{"compound": "bare amorphous HfO2 substrate", "system": "reaction Ru(tmm)(CO)3 → Ru(tmm)(CO)2* + CO (Ru(tmm)(CO)3 = tricarbonyl(trimethylenemethane)ruthenium) at a full inhibitor layer of aniline (bound by aniline → C6H6N* + H*; 1.7 per nm²), less one molecule per cell,, supercell area 1.19 nm², p_gas = 10 Pa", "method": "transition-state theory on rev-vdW-DF2//r2SCAN+rVV10", "remark": "not checked against measurements; one patch of a glass that a learned potential made; the reference layer relaxed to a lower form; with estimated vibrations", "base-10 logarithm of the per-site net rate in s⁻¹ at 150 °C, assuming no competing reactions": -9.0, "base-10 logarithm of the per-site net rate in s⁻¹ at 250 °C, assuming no competing reactions": -7.4, "base-10 logarithm of the per-site net rate in s⁻¹ at 350 °C, assuming no competing reactions": -6.4}
{"compound": "clean Ir(111) surface", "system": "reaction MoO2Cl2 → MoO2Cl* + Cl* at a full inhibitor layer of (dimethylamino)trimethylsilane (bound by SiMe3(NMe2) → SiC5H14N* + ½ H2; 1.9 per nm²), in-plane cell area 1.59 nm²", "method": "rev-vdW-DF2//r2SCAN+rVV10", "remark": "not checked against measurements; from a constrained structure, not a true saddle; the inhibitors move aside, over an unknown barrier; the top may be a constrained point on the way into the layer", "energy of the transition state with respect to the separated reactants [eV]": -0.06, "increase in TS energy caused by the inhibitor, relative to the uninhibited surface, each at its best site [eV]": 1.76}